Within PBEsol, RbNaH2O2 in Pm (-1% uniaxial strain along [001]) is found to have a maximum distance from Rb to its first-shell neighbors of 3.409 angstrom and a mean ε_trans of 0.099 %.